Crystal, Case, Functional, Remark, Mean zero-frequency dielectric permittivity ε(0), a-axis static dielectric constant, εb(0), c-axis static κ
Ta/N co-substituted anatase TiO2 with 1 Ta on the Ti sublattice and 1 N on the O sublattice per 16 f.u., "lowest arrangement found, stress-free, space group Pm, the ideal anatase cell's axes a ≤ b, single domain at 0 K and fixed strain", r2SCAN+rVV10 with PBEsol's Born charges and ε∞, this method missed its lab check, 47.8, 55.5, 60.8, 27.2